Computed values

We ran PBEsol on HSE06 geometries on a H interstitial (H_i) in 3C-carborundum in F-43m (3C polytype, charge 0, spin 1/2, about Cs symmetry, nucleus: H with 1 C at 1.08 Å and 1 Si at 1.66 Å, part of the defect, 1.66 Å from the atom with the most spin) (remark: this charge is never the stable one; the cell is far too small for this state) and found that its isotropic hyperfine constant a of the ¹H nucleus is -2.00 MHz, its axial component b of the ¹H hyperfine tensor (with A∥ = a + 2b) is 3.04 MHz and its Voronoi spin population of the atom is 0.013 electrons.